First-principles data

Calculations on the reaction Co(acac)2* → Co(CH3C(O)CHC(CH2)O)(acac)* + H* on Al/Co-terminated CoAl(110) (acac: acetylacetonate) with rev-vdW-DF2 yield a C-H distance in the transition state (breaking bond) of 1.37 Å, a magnitude of the transition state's imaginary frequency (rigid slab) of 579 cm-1 and a net Bader charge on the adsorbate in the transition state of -1.51 e.
Calculations on the reaction Ru(acac)3* + O* → Ru(CH3C(O)CHC(CH2)O)(acac)2* + OH* on Ru(10-11) (acac: acetylacetonate) with rev-vdW-DF2 (remark: the barrier may be too low, as DFT didn't follow the whole path) yield a C-H distance in the transition state (breaking bond) of 1.54 Å, a H-O distance in the transition state (forming bond) of 1.13 Å, a magnitude of the transition state's imaginary frequency (rigid slab) of 776 cm-1, a net Bader charge on the adsorbate in the transition state of -2.27 e and a zero-point correction to the forward barrier of -0.09 eV.